DFT results

Cd1 Pb4 Te5 in #12 / r²SCAN-L (remark: doubtful) / CBM effective mass: 0.16 m_0
Ga2 S2 Se3 in #8 / HLE17 (remark: doubtful) / CBM effective mass: 0.47 m_0
Co1 O4 V1 in #12 / GGA-PBEsol (remark: doubtful) / CBM effective mass: 0.98 m_0
O7 Sb2 Si2 in #12 / BEEF-vdW / CBM effective mass: 0.84 m_0
Al2S3 in Cmc21 / DFT-LDA / CBM effective mass: 0.51 m_0
H1 Hf1 I1 Te1 in #160, 2D sheet, 2 ML / rVV10 / CBM effective mass: 1.23 m_0
Se1 Te3 W2 in #11 / vdW-DF2 / CBM effective mass: 0.59 m_0
Pt1 S6 Sn1 Ti1 in #8 / r²SCAN+SOC (remark: doubtful) / CBM effective mass: 1.50 m_0
CaScCuSe3 in P21/m / HISS (remark: doubtful) / CBM effective mass: 0.47 m_0
S4 Sn1 Te1 in #31, 2D sheet, 3 ML / DFT-LDA / CBM effective mass: 0.46 m_0
Ga1 In3 P3 Sb1 in #38 / r²SCAN / CBM effective mass: 0.06 m_0
Cu2 Ge1 Hg1 S1 Se3 in #8 / HSE12s / CBM effective mass: 0.10 m_0
Cd2 Cs2 Po2 S1 in #12 / r²SCAN+rVV10 / CBM effective mass: 0.18 m_0
CsCd2BO3Cl2 in R32 / GGA-PBEsol / CBM effective mass: 0.52 m_0
Al4 As1 Cd1 P2 Sb1 Se1 in #6 / EV93 (remark: doubtful) / CBM effective mass: 0.38 m_0
MgZn2Sn5O8 in Pmm2 / HSE / CBM effective mass: 0.65 m_0
BaCa3Sb2O in I4mm / r²SCAN / CBM effective mass: 0.22 m_0
Au2 O3 Si1 in #9 / SCAN / CBM effective mass: 0.94 m_0
Al1 P1 Se2 Te2 in #1 / GGA-PBEsol / CBM effective mass: 0.57 m_0
F2 O6 P2 Zr1 in #164 / rev-vdW-DF2 (remark: doubtful) / CBM effective mass: 1.07 m_0
As4 Ca4 Cs1 K1 Rb2 in #107 / AM05 / CBM effective mass: 0.22 m_0
Sr2ZnNBi in P21/m / SCAN+rVV10 (remark: doubtful: the gap is so narrow that the bands may be inverted) / CBM effective mass: 0.05 m_0
As2 Cs2 Ga2 O1 in #12 / GGA-PBEsol / CBM effective mass: 0.27 m_0
Ca3 O8 V2 in #12 / DFT-LDA / CBM effective mass: 1.75 m_0
Ba2 Bi2 Mg1 in #36 / MS-PBEl / CBM effective mass: 0.10 m_0
O7 P1 V3 in #160 / r²SCAN+D3(BJ)-ATM (remark: doubtful) / CBM effective mass: 2.52 m_0
TaIrZn2 in F-43m / HSE / CBM effective mass: 0.69 m_0
As2 Cs1 K1 Zn2 in #164 / r²SCAN+D4+SOC / CBM effective mass: 0.08 m_0
As2 Ba2 Mg1 in #36 / r²SCAN+SOC / CBM effective mass: 0.43 m_0
MgHgTe2 in I-42d / rVV10 / CBM effective mass: 0.07 m_0
Ag3TaSSe3 in R3m / HSE / CBM effective mass: 0.60 m_0
Ag1 Al2 Cu1 S2 Te2 in #1 / GGA-PBEsol / CBM effective mass: 0.15 m_0